{"formula": "Sr₃Mg₅Zn₆", "sg": "Immm", "xc": "DFT (r2SCAN)", "C11 [GPa]": 90.4, "C12 [GPa]": 21.9, "C13 [GPa]": 26.4, "C22 [GPa]": 51.2, "C23 [GPa]": 23.1, "C33 [GPa]": 66.2}
{"formula": "AgSn₂As₃", "sg": "Cc", "xc": "r2SCAN+rVV10", "C46 [GPa]": -6.9}
{"formula": "Sr₂Zn₂Ga₃", "sg": "C2/m", "xc": "DFT (r2SCAN)", "C44 [GPa]": 23.0, "C55 [GPa]": 14.9, "C66 [GPa]": 17.8, "C15 [GPa]": -7.9, "C25 [GPa]": 1.3, "C35 [GPa]": 0.1}
{"formula": "Y₃GaSe₆", "sg": "Cmc2₁", "xc": "r2SCAN+rVV10", "C44 [GPa]": 20.8, "C55 [GPa]": 24.2, "C66 [GPa]": 22.6}
{"formula": "Ni₃Rh₄Ge", "sg": "I4/mmm", "xc": "DFT (r2SCAN)", "C11 [GPa]": 347, "C12 [GPa]": 129, "C13 [GPa]": 190, "C33 [GPa]": 285, "C44 [GPa]": 129, "C66 [GPa]": 41.8}
{"formula": "SrCdGe", "sg": "Pnma", "xc": "DFT (r2SCAN)", "C11 [GPa]": 87.2, "C12 [GPa]": 19.1, "C13 [GPa]": 29.8, "C22 [GPa]": 98.9, "C23 [GPa]": 45.6, "C33 [GPa]": 67.6}
{"formula": "ScMo₆S₈", "sg": "P1", "xc": "DFT (r2SCAN)", "C11 [GPa]": 146, "C12 [GPa]": 49.6, "C13 [GPa]": 46.6, "C22 [GPa]": 177, "C23 [GPa]": 55.5, "C33 [GPa]": 164}
{"formula": "LiN₃O₄·2H₂O", "sg": "C2/c", "xc": "r2SCAN+rVV10", "C44 [GPa]": 8.1, "C55 [GPa]": 9.1, "C66 [GPa]": 7.9, "C15 [GPa]": 4.2, "C25 [GPa]": -0.1, "C35 [GPa]": -2.9}
{"formula": "LaIrAl", "sg": "Pnma", "xc": "DFT (r2SCAN)", "C11 [GPa]": 168, "C12 [GPa]": 55.8, "C13 [GPa]": 83.6, "C22 [GPa]": 151, "C23 [GPa]": 60.6, "C33 [GPa]": 134}
{"formula": "SrCaBi", "sg": "P4/nmm", "xc": "r2SCAN+rVV10", "C11 [GPa]": 58.0, "C12 [GPa]": 19.4, "C13 [GPa]": 14.7, "C33 [GPa]": 75.5, "C44 [GPa]": 20.5, "C66 [GPa]": 32.4}
{"formula": "Y₂CoSi", "sg": "Amm2", "xc": "DFT (r2SCAN)", "C44 [GPa]": 42.2, "C55 [GPa]": 48.1, "C66 [GPa]": 62.7}
{"formula": "AgAu₆Ga", "sg": "Amm2", "xc": "DFT (r2SCAN)", "C11 [GPa]": 170, "C12 [GPa]": 118, "C13 [GPa]": 113, "C22 [GPa]": 158, "C23 [GPa]": 133, "C33 [GPa]": 173}
{"formula": "Mg₂TiSnO₆", "sg": "R3", "xc": "DFT (r2SCAN)", "C11 [GPa]": 328, "C12 [GPa]": 128, "C13 [GPa]": 108, "C33 [GPa]": 303, "C44 [GPa]": 99.6, "C14 [GPa]": 7.8}
{"formula": "CaRu₂AsP", "sg": "I4mm", "xc": "DFT (r2SCAN)", "C11 [GPa]": 266, "C12 [GPa]": 99.8, "C13 [GPa]": 53.8, "C33 [GPa]": 105, "C44 [GPa]": 53.4, "C66 [GPa]": 125}
{"formula": "BaSiO₃", "sg": "C2/c", "xc": "DFT (r2SCAN)", "C46 [GPa]": -2.7}
{"formula": "Y₃Rh₂IrZn₃", "sg": "P-62m", "xc": "DFT (r2SCAN)", "C11 [GPa]": 154, "C12 [GPa]": 81.6, "C13 [GPa]": 95.3, "C33 [GPa]": 151, "C44 [GPa]": 48.0}